[SG4] intermetallic TaNbNi (Fddd): density of states N(E) averaged over approximately E_F ± 0.4 eV = 1.059 states/eV per atom
[GW (G0W0 from r2SCAN)] niobium manganese oxide (Nb6Mn3O11) (P-3m1), neutral oxygen vacancy defect (VO) (next to 2 Mn and 2 Nb), 40 atoms per supercell (remark: not the ground state): theoretical largest eigenvalue gap in the neighborhood of the Fermi level = 0.757 eV, theoretical ε(lowest unoccupied) − ε(highest occupied) = 0.757 eV